Computed values

With DFT (LDA), we obtain for H$_{6}$InGaN$_{2}$F$_{6}$ (space group Cm, #8) (biaxially strained by -2% in the (001) plane) (remark: doubtful) a hole mass (harmonic mean over directions) of 4.393 m_e.